formula & space group & theory & calculated VBM–CBM gap [eV] \\
\hline
Rb2BiInS4 & P2/c & HSE06 & 2.65 \\